With r2SCAN+rVV10, we obtain for K8BaTe6 [I-42m] a mean Bader charge (K) of 0.78 e, a mean Bader charge (Ba) of 1.35 e and a mean Bader charge (Te) of -1.26 e.
Calculations on PdBrCl [P2_1/c] with r2SCAN+rVV10 shifted to the HSE06 gap yield a refractive index at long wavelengths of 2.76, an electronic permittivity of 7.62, a refractive index at 589 nm of 3.61, a birefringence at long wavelengths of 0.408, a birefringence at 589 nm of 1.225 and an onset of direct absorption at 1 per μm of 2.34 eV.
Calculations on SrLa2Mn3O9 [P-3m1] with r2SCAN+U (remark: metallic, and in good metals electrons carry most of the heat) yield a bulk over shear modulus of 1.78, a longitudinal sound speed of 7.12 km/s, a transverse sound speed of 4.03 km/s, a mean sound speed of 4.49 km/s, a Debye temperature of 589 K and a minimum lattice thermal conductivity of 1.6 W/(m K).
With r2SCAN, we obtain for Sr2Au6ZnGe [C2/m] a unscreened plasma energy of free electrons of 3.97 eV, a least unscreened plasma energy over polarisations of 3.11 eV, a plasmonic quality −ε1/ε2 at 633 nm of 0.75, a sunlight absorbed by an opaque piece of 33 %, a daylight through a 10 nm film of 33 % and a width of hyperbolic range of 0.00 eV.
Calculations on Sr2Pd4AuGa3 [P-4m2] with r2SCAN yield a permittivity at 633 nm (ε1) of -9.2 and a permittivity at 633 nm (ε2) of 10.
With r2SCAN, we obtain for ordered Zr3In0.5Ga0.5 [P4/mmm] a quadrupole coupling size (Ga) of 1.99 MHz and a highest NQR line (Ga) of 0.996 MHz.
With r2SCAN, we obtain for ScNi4Ga2 [Fmmm] a quadrupole coupling size (Ga) of 27.2 MHz and a highest NQR line (Ga) of 14.5 MHz.
Calculations on Zr2Co3Zn [R-3m] with r2SCAN yield a mean Bader basin volume (Zr) of 14.6 Å³, a mean Bader basin volume (Co) of 14.8 Å³ and a mean Bader basin volume (Zn) of 14.8 Å³.
With r2SCAN+rVV10, we obtain for TlGeCl3 [P2_1/m] a hole mass (at 3° from the normal to the bc plane) of 1.1 m_e, a hole mass (at 3° from c) of 1.9 m_e and a hole mass (along b) of 5.8 m_e.
With r2SCAN, we obtain for Ti2IrAuAl2 [P-6m2] a states at Fermi level with spin-orbit coupling of 0.44 per eV per atom.
With r2SCAN, we obtain for the 151Eu Mössbauer spectrum of EuPtAl2Ge [I4mm] an isomer shift against EuF3 (Eu) of -8.7 mm/s, a quadrupole coupling (Eu) of 9.15 mm/s, a field gradient Vzz (Eu) of 7.28 ×10²¹ V/m² and a field gradient's asymmetry (Eu) of 0.01.
Calculations on SrPdAg3 [P2_1/m] with r2SCAN yield a volume of 21.2 Å³ per atom.
Calculations on Ta2NiGe [P-1] with r2SCAN yield a nearest neighbours (Ni–Ge) of 2.35 Å and a nearest neighbours (Ta–Ni) of 2.58 Å.
With r2SCAN+U, we obtain for Li2VO(SO4)2 [I4cm] a bulk modulus of 46 GPa.
Calculations on Y8Pt3AsTe4 [R-3m] with r2SCAN+rVV10 yield a states at Fermi level with spin-orbit coupling of 0.59 per eV per atom.
Calculations on Ni3Mn2Cr(PO4)6 [P1] with r2SCAN+U yield a net magnetic moment of 0.39 μB per atom.
Calculations on TlSmP2Se6 [P2_1] with r2SCAN+rVV10 shifted to the HSE06 gap yield a refractive index at long wavelengths of 2.77, an electronic permittivity of 7.65, a refractive index at 589 nm of 3.07, a birefringence at long wavelengths of 0.100, a birefringence at 589 nm of 0.102 and an onset of direct absorption at 1 per μm of 2.40 eV.
With r2SCAN+U, we obtain for K2Fe(SO4)F3 [Pbcn] an electron density of states mass of 31 m_e, an effective density of conduction states at 300 K of 4.3e+21 per cm³, a distance to the next conduction band of its spin of 0.00 eV, a hole mass of 16 m_e, a hole density of states mass of 18 m_e and an effective density of valence states at 300 K of 1.9e+21 per cm³.
With r2SCAN, we obtain for MnCoSn4 [I422] a largest spin moment within a sphere of 3.27 μB.
With r2SCAN, we obtain for YPt2Ge2 [P4/nmm] a states at the Fermi level per eV per atom of its element (Y 4d) of 0.72, a states at the Fermi level per eV per atom of its element (Pt 5d) of 0.37, a states at the Fermi level per eV per atom of its element (Ge 4s) of 0.087 and a states at the Fermi level per eV per atom of its element (Ge 4p) of 0.34.
With r2SCAN, we obtain for Ca2PdZn16 [R3m] a permittivity at 633 nm (ε1) of -14 and a permittivity at 633 nm (ε2) of 20.
Calculations on Y5NiZn4 [P4/mmm] with r2SCAN yield a formation energy of -0.37 eV per atom.
With r2SCAN, we obtain for K2Mg5Pb3 [I4/mmm] a mean Bader charge (K) of 0.74 e, a mean Bader charge (Mg) of 1.35 e and a mean Bader charge (Pb) of -2.75 e.
With r2SCAN, we obtain for Sr2Au3Ga4Sb [P-4m2] a field gradient Vzz (Sr) of 2.61 ×10²¹ V/m², a field gradient's asymmetry (Sr) of 0.80, a quadrupole coupling size (Sr) of 19.3 MHz, a highest NQR line (Sr) of 3.04 MHz, a field gradient Vzz (Sb) of -23.5 ×10²¹ V/m² and a field gradient's asymmetry (Sb) of 0.00.